First-principles data

Compound; Symmetry; Case; Functional; Remark; Result
V₂CSi; Pmmn; pressurized to 3 GPa; r²SCAN; -; density of states within about 0.2 eV of the Fermi level 0.635 states/eV per atom
Sb₂POI; P4/nmm; -; PBEsol; doubtful; density of states within about 0.2 eV of the Fermi level 0.083 states/eV per atom
Pt2Ni2SiGe3; Pm; -; r²SCAN; -; density of states within about 0.2 eV of the Fermi level 0.352 states/eV per atom
VGe₂As; -; freestanding sheet; r²SCAN+rVV10; -; density of states within about 0.2 eV of the Fermi level 0.378 states/eV per atom
Ti₃V₂N₅; R3̄m; -; PBEsol; doubtful; density of states within about 0.2 eV of the Fermi level 0.495 states/eV per atom
W3GeSn5; Fmm2; -; WC; -; density of states within about 0.2 eV of the Fermi level 0.313 states/eV per atom
L12 Pt₃Fe; Pm3̄m; -; optB86b-vdW; not the ground state; "density of states within about 0.2 eV of the Fermi level 1.188 states/eV per atom; mean Fermi velocity 3.063 10⁵ m/s; spin polarisation near the Fermi level -38.15 %; shear modulus (Hill average) 83.01 GPa; Young's modulus (Hill average) 223.3 GPa; elastic constant C11 318.9 GPa"
ZrNbCN; P4/mmm; -; vdW-DF-cx; -; "density of states within about 0.2 eV of the Fermi level 0.362 states/eV per atom; mean Fermi velocity 7.798 10⁵ m/s"
AuGaSe₂; R3m; -; PBE; -; "density of states within about 0.2 eV of the Fermi level 0.247 states/eV per atom; mean Fermi velocity 3.504 10⁵ m/s; shear modulus (Hill average) 9.43 GPa; Young's modulus (Hill average) 26.55 GPa; elastic constant C11 80.10 GPa; elastic constant C12 67.42 GPa"
HgPSe₂; R3̄m; -; PBE+D3; -; "density of states within about 0.2 eV of the Fermi level 0.493 states/eV per atom; mean Fermi velocity 6.798 10⁵ m/s"
Li3TaTe4; Pm-3m; -; WC; -; density of states within about 0.2 eV of the Fermi level 0.990 states/eV per atom
CdSnS2; P4/nmm; at 2 GPa; r²SCAN+rVV10; -; density of states within about 0.2 eV of the Fermi level 0.119 states/eV per atom
Hg₃Se₂Te; P3̄m1; in the Pb₃Se₂Te lattice; r²SCAN; -; density of states within about 0.2 eV of the Fermi level 0.613 states/eV per atom
CoNi₂Ag₃; Cm; in the CoNi₂Cu₃ lattice; vdW-DF-C09; -; "density of states within about 0.2 eV of the Fermi level 1.337 states/eV per atom; spin polarisation near the Fermi level -72.58 %; largest spin moment on one atom 1.318 μB"
Fe₄CoO₅; I4/mmm; -; PBEsol; -; "density of states within about 0.2 eV of the Fermi level 0.656 states/eV per atom; spin polarisation near the Fermi level -97.20 %; largest spin moment on one atom 3.471 μB"
Ta3V3GaGe; R3; +1.5% biaxial strain in the (10-10) plane, other dimensions held; PBEsol; -; "density of states within about 0.2 eV of the Fermi level 1.540 states/eV per atom; energy relative to the unstrained cell 7.930 meV/atom; mean in-plane stress, positive in tension 5.614 GPa"